Simulation summary

Q: What does PBEsol give for the Sr<sub>La</sub> defect in tetragonal LaCoSi<sub>3</sub> (I4mm) (1 in 5)?
A: The DOS within ~0.4 eV of E<sub>F</sub> is 0.353 states/eV per atom.

Q: What does r²SCAN give for the neutral Va<sub>Mn</sub> defect in cubic TiMnFePt (F-43m) (32-atom cell) (remark: doubtful)?
A: The DOS within ~0.4 eV of E<sub>F</sub> is 0.623 states/eV per atom, the spin polarization near the Fermi level is -16.52 %, the total magnetic moment per cell is 35.77 μ_B and the largest atomic spin magnetic moment is 3.597 μ_B.

Q: What does vdW-DF-C09 give for the Ti<sub>Y</sub> defect in monoclinic LaYRu<sub>2</sub>Zn (Cm) (1 in 6)?
A: The DOS within ~0.4 eV of E<sub>F</sub> is 0.802 states/eV per atom.

Task: estimate the r2SCAN+rVV10 result for the Si<sub>Ga</sub> defect in tetragonal CrPt<sub>9</sub>Ga<sub>2</sub> (P4/mmm) (1 in 8).
Answer: DOS within ~0.4 eV of E<sub>F</sub> 0.724 states/eV per atom, spin polarization near the Fermi level 26.40 %, total magnetic moment per cell 11.66 μ_B and largest atomic spin magnetic moment 3.205 μ_B

Task: estimate the PBEsol result for Bi substituting for Sn in Ni3Sn (I4/mmm) (1 in 8).
Answer: DOS within ~0.4 eV of E<sub>F</sub> 0.925 states/eV per atom

Q: What does optB88-vdW give for the neutral In<sub>Rh</sub> defect in rhombohedral Ca<sub>2</sub>RhIn<sub>3</sub> (R-3m) (24-atom cell)?
A: The DOS within ~0.4 eV of E<sub>F</sub> is 0.504 states/eV per atom.

Q: What does r2SCAN+D3(BJ) give for a neutral Cu vacancy in Zr2Pd2Cu2GaAl (P-4m2) (32-atom cell)?
A: The DOS within ~0.4 eV of E<sub>F</sub> is 0.431 states/eV per atom.

Task: estimate the PBEsol result for the Se<sub>P</sub> defect in hexagonal HfTiAsP (P6<sub>3</sub>mc) (1 in 8).
Answer: DOS within ~0.4 eV of E<sub>F</sub> 0.335 states/eV per atom

Q: What does HSE06 give for tetragonal NbAu<sub>2</sub> (I4/mmm)?
A: The DOS within ~0.4 eV of E<sub>F</sub> is 0.569 states/eV per atom.

Q: What does r²SCAN give for Ca substituting for Mg (next to 2 Cu, 2 La and 8 Mg) in Mg4LaCu (P-62m) (1 in 24)?
A: The DOS within ~0.4 eV of E<sub>F</sub> is 0.602 states/eV per atom.

Q: What does r2SCAN+D3(BJ) give for VIrO5 (C2/c)?
A: The DOS within ~0.4 eV of E<sub>F</sub> is 0.400 states/eV per atom.

Task: estimate the HSE06 result for the Pb<sub>Bi</sub> defect in hexagonal YbAgBi (P6<sub>3</sub>mc) (1 in 12) (remark: doubtful).
Answer: DOS within ~0.4 eV of E<sub>F</sub> 0.105 states/eV per atom

Q: What does mBEEF give for the Ta<sub>Y</sub> defect in AlB2-type YB<sub>2</sub> (P6/mmm) (1 in 8)?
A: The DOS within ~0.4 eV of E<sub>F</sub> is 0.230 states/eV per atom.

Task: estimate the HSE06 result for orthorhombic SnGe<sub>13</sub> (Imm2).
Answer: DOS within ~0.4 eV of E<sub>F</sub> 0.012 states/eV per atom

Q: What does r²SCAN give for the Pd<sub>Co</sub> defect (8-fold site) in monoclinic Ru<sub>3</sub>Co<sub>3</sub>Ni<sub>2</sub>Al<sub>4</sub> (P2/m) (16.7% Pd)?
A: The DOS within ~0.4 eV of E<sub>F</sub> is 0.751 states/eV per atom, the spin polarization near the Fermi level is -14.18 % and the largest atomic spin magnetic moment is 1.428 μ_B.

Q: What does vdW-DF3-opt1 give for Bi2Te3-type In<sub>2</sub>Te<sub>3</sub>?
A: The DOS within ~0.4 eV of E<sub>F</sub> is 0.380 states/eV per atom.